Simulation summary

HSE gives the (001) surface of RhAsS (P213) (8.6 Å film) an ionisation energy of 5.33 eV.

r²SCAN gives Cd substituting for Ga (next to 1 As and 3 Sb) in In4Ga2As3Sb3 (P1) (1 in 6) a unit cell dimension a of 4.369 Å, a b-axis length of 8.794 Å, a c of 9.802 Å, a doped-site bond distance d_avg, averaged over the 4 nearest neighbours of 2.745 Å and a relative variation of the volume per atom of 0.425 %.

PET-MAD-S 1.6 (machine-learned potential) gives tetragonal FrTl2Cl3 (I4/mmm) (remark: without LO-TO splitting) an ω_max(Γ) of 135 cm-1.

GGA-PBEsol predicts that the (100) surface of TaNb7 (I4/mmm) (4.6 Å film) has a workfunction of 4.51 eV.

GGA-PBEsol gives a (010)-oriented surface of orthorhombic TiIrGe (Pnma) (3.9 Å film) a N(E) within ~0.2 eV of EF of 0.826 states/eV per atom.

LDA gives As on a lattice site in body-centered cubic Au (1 in 32) a N(E) within ~0.4 eV of EF of 0.305 states/eV per atom.

SevenNet-l3i5 (machine-learned potential) predicts that trigonal V3CrAl2C2 (P3m1) has an enthalpy of formation of -0.48 eV/atom.

r²SCAN predicts that tetragonal Mn2IrCo2PdGa2 (P-4m2) has a net magnetic moment μ of 1.19 μB/atom.

r²SCAN gives a neutral In vacancy (site 4 of 6) in triclinic In6GaPAs6 (P1) (42-atom cell, from the pure elements) a defect formation energy of 3.88 eV.

r²SCAN predicts that a neutral As vacancy (site 2 of 5) in Ga7PAs5Sb (Cm) (42-atom cell) has a mean outward displacement of first-shell atoms from the defect site of -0.205 Å and a maximum host-atom displacement of 0.647 Å.

MS0 gives Sc3Ti5N8 (R-3m) a N(E) within ~0.4 eV of EF of 0.329 states/eV per atom.

r²SCAN gives a (110)-cut slab of Zr2MnRh (about 11 Å thick) (remark: doubtful) a workfunction of 3.83 eV.

r2SCAN+SOC predicts that a Na-on-Ga substitution in chalcopyrite AgGaS2 (I-42d) (1 in 10) has a substitution energy of 2.01 eV.

r²SCAN gives a Cu-on-Al substitution in purple plague (AuAl2) (Fm-3m) (1 in 32) (remark: doubtful) a N(E) within ~0.4 eV of EF of 0.331 states/eV per atom.

r2SCAN+D3(BJ) gives a Se-on-Cl substitution (next to 1 Au) in tetragonal Cs2CuAuCl6 (I4/mmm) (1 in 18) a total magnetic moment per cell of 1 Bohr magnetons and a highest spin moment of any atom of 0.549 Bohr magnetons.

GGA-PBEsol gives YZrTiNi9 (R3m) a longitudinal sound speed in the polycrystalline material of 5.941 km s⁻¹, a transverse sound velocity vt of the polycrystalline aggregate of 3.069 km s⁻¹ and a θD^el of 437.1 K.

GGA-PBEsol gives a Sn-on-Co substitution in cubic Mn2CoAl (F-43m) (1 in 8) (remark: doubtful) a substitution energy of 2.68 eV.

GGA-PBEsol gives monoclinic Sc6Sb3AsSe2 (C2/m) a θD^el of 350.4 K.

r²SCAN predicts that a Nb-on-In substitution in wolframite InTaO4 (P2/c) (1 in 4) has a total magnetic moment per cell of 2 Bohr magnetons and a highest spin moment of any atom of 1.384 Bohr magnetons.

GGA-PBEsol predicts that a (100)-oriented surface of tetragonal Fe2TlS2 (I4/mmm) (3.6 Å film) has a workfunction of 4.61 eV.

SevenNet-l3i5+D3(BJ) (machine-learned potential) predicts that a neutral Al vacancy (site 1 of 3) in In2Al3BAs6 (Cm) (36-atom cell, from the pure elements) has a defect formation energy of 2.01 eV.

GGA-PBEsol gives Ca2MoWO8 (P2/c) a V/N of 12.7 Å3/atom.

r²SCAN gives tetragonal Hf5RhSb2 (I4/mcm) an enthalpy of formation of -0.61 eV/atom.

GGA-PBEsol predicts that a neutral Au vacancy (site 3 of 3) in tetragonal Y2Au4ZnGa3 (P-4m2) (30-atom cell) has a N(E) within ~0.4 eV of EF of 0.523 states/eV per atom.

SevenNet-0+D3(BJ) (machine-learned potential) gives a neutral Te vacancy (site 6 of 9) in triclinic Sc2Bi3SbTe9 (P1) (30-atom cell, from the pure elements) a defect formation energy of 1.42 eV.

LDA gives Ru3NiAl6 (Amm2) a computed VBM–CBM gap of 0.00 eV.

HISS predicts that tetragonal MgMnCr4Se8 (I-4m2) has a computed widest band gap in the vicinity of the Fermi level of 1.614 eV, a computed E_gap (HOMO-LUMO) of 1.614 eV and a highest spin moment of any atom of 4.566 Bohr magnetons.

rVV10 gives a Li-on-Ge substitution (next to 3 Te) in monoclinic GeSb2SeTe3 (Cm) (1 in 6) a unit cell dimension a of 7.411 Å, a b-axis length of 4.287 Å, a c of 27.51 Å, a doped-site bond distance d_avg, averaged over the 3 nearest neighbours of 2.820 Å and a relative variation of the volume per atom of -0.714 %.

GGA-PBEsol predicts that orthorhombic Fe2Co4SiGe3 (Pmm2) has a N(E) within ~0.4 eV of EF of 0.834 states/eV per atom, a spin polarization around the Fermi energy of -29.36 %, a highest spin moment of any atom of 2.202 Bohr magnetons and a mixing energy relative to FeCo2Ge2 and FeCo2Si2 in the Pmma structure of 3.457 meV atom⁻¹.

GGA-PBEsol gives Ba2SrFeO6 (I4/m) a V/N of 14.5 Å3/atom.

r2SCAN+SOC gives a Rh-on-Pt substitution (next to 10 Pt and 2 Ru) in tetragonal RuPt8 (I4/mmm) (1 in 24) a N(E) within ~0.4 eV of EF of 1.386 states/eV per atom.

WC predicts that the (001) surface of In2Al (C2/c) (13.3 Å film) has a N(E) within ~0.2 eV of EF of 0.470 states/eV per atom.